K₂In₇Bi (No. 115) by HSE06 with spin-orbit coupling => narrowing of HSE06's band gap by spin-orbit coupling 0.00 eV
PbSe₂ (No. 140) by HSE06 with spin-orbit coupling => narrowing of HSE06's band gap by spin-orbit coupling 0.13 eV
Pd₂TlTe (No. 51) by HSE06 with spin-orbit coupling => narrowing of HSE06's band gap by spin-orbit coupling 0.00 eV
Ca₅Al₂Bi₆ (No. 55) by HSE06 with spin-orbit coupling => narrowing of HSE06's band gap by spin-orbit coupling 0.00 eV
nevskite (BiSe) (P-3m1) by HSE06 with spin-orbit coupling => narrowing of HSE06's band gap by spin-orbit coupling 0.00 eV
BeHfTe (No. 63) by HSE06 with spin-orbit coupling => narrowing of HSE06's band gap by spin-orbit coupling 0.00 eV
BaAu₃Bi₃ (No. 176) by HSE06 with spin-orbit coupling => narrowing of HSE06's band gap by spin-orbit coupling 0.00 eV
Bi₃TeSe₃ (No. 11) by HSE06 with spin-orbit coupling => narrowing of HSE06's band gap by spin-orbit coupling 0.00 eV
michenerite (BiPdTe) by HSE06 with spin-orbit coupling => narrowing of HSE06's band gap by spin-orbit coupling 0.00 eV
PdGeTe₄ (No. 10) by HSE06 with spin-orbit coupling => narrowing of HSE06's band gap by spin-orbit coupling 0.00 eV